{"formula": "tetragonal TiPd2", "sg": "I4/mmm, no. 139", "case": "uniaxially strained by -3% along [001]", "xc": "MEAM (force field)", "energy relative to the unstrained cell [meV/atom]": 5.965, "uniaxial stress, positive in tension [GPa]": -4.402}